## O$_4$SnV in Cmmm, orthorhombic
r2SCAN+U results
largest atomic moment: 0.83 μB
magnetisation: 0.18 T
lead of parallel spins over the best other order: 1 meV per magnetic atom

## Cu$_2$MnTe$_3$ in Fdd2, orthorhombic
r2SCAN meta-GGA results
largest atomic moment: 4.14 μB
magnetisation: 0.27 T
size of the spin polarisation at Fermi level: 14 %
lead of parallel spins over the best other order: 12 meV per magnetic atom

## SeV$_3$ in I$\bar{4}$2m, tetragonal
r2SCAN meta-GGA results
remark: the magnetic order is undecided
largest atomic moment: 0.24 μB
magnetisation: 0.08 T
size of the spin polarisation at Fermi level: 31 %
lead of parallel spins over the best other order: 1 meV per magnetic atom

## CeInNi in P$\bar{6}$2m, hexagonal
r2SCAN meta-GGA results
remark: the magnetic order is undecided
largest atomic moment: 0.81 μB
magnetisation: 0.12 T
size of the spin polarisation at Fermi level: 50 %
lead of parallel spins over the best other order: 1 meV per magnetic atom

## α-gadolinium metal
r2SCAN meta-GGA results
largest atomic moment: 7.59 μB
magnetisation: 2.73 T
lead of parallel spins over the best other order: 6 meV per magnetic atom
experiment: ordered moment = 6.44 μB (single crystal, for Gd, local 4f moment by spin density integration, below saturation at unstated measurement temperature, excludes conduction electron polarization, polarized neutron diffraction), saturation magnetisation = 2.66 T (hcp, 0 K)

## Sb$_3$Sc$_5$ in P6$_3$/mcm, hexagonal
r2SCAN meta-GGA results
remark: the magnetic order is undecided
largest atomic moment: 0.36 μB
magnetisation: 0.08 T
size of the spin polarisation at Fermi level: 1 %
lead of parallel spins over the best other order: 2 meV per magnetic atom

## Al$_6$FeGa$_2$ in P$\bar{6}$2m, hexagonal
r2SCAN meta-GGA results
largest atomic moment: 0.93 μB
magnetisation: 0.00 T
size of the spin polarisation at Fermi level: 0.00 %
lead of parallel spins over the best other order: -18 meV per magnetic atom

## Co7Pd in Fm-3m
r2SCAN meta-GGA results
largest atomic moment: 2.04 μB
magnetisation: 1.74 T
size of the spin polarisation at Fermi level: 66 %
lead of parallel spins over the best other order: 119 meV per magnetic atom

## In$_2$OSc$_6$ in Fm$\bar{3}$m, cubic
r2SCAN meta-GGA results
largest atomic moment: 0.30 μB
magnetisation: 0.24 T
size of the spin polarisation at Fermi level: 74 %
lead of parallel spins over the best other order: 18 meV per magnetic atom

## Cu5Zn6V6O26 in P-1
r2SCAN+U results
remark: the magnetic order is undecided
largest atomic moment: 0.70 μB
magnetisation: 0.02 T
lead of parallel spins over the best other order: -2 meV per magnetic atom

## HfVGe in I4/mmm
r2SCAN meta-GGA results
largest atomic moment: 1.13 μB
magnetisation: 0.00 T
size of the spin polarisation at Fermi level: 0.00 %
lead of parallel spins over the best other order: -32 meV per magnetic atom

## OSc$_4$ in Cmce, orthorhombic
GGA-PBEsol results
remark: the magnetic order is undecided
largest atomic moment: 0.13 μB
magnetisation: 0.18 T
size of the spin polarisation at Fermi level: 23 %
lead of parallel spins over the best other order: 2 meV per magnetic atom